Calculated properties

We ran r2SCAN on TlInHfZrO₆ (Cm) (remark: doubtful: it includes the strain energy of another functional's geometry) and found that its ΔH_mix relative to TlInZr₂O₆ (Amm2) and TlInHf₂O₆ (Amm2) is -0.285 meV atom⁻¹.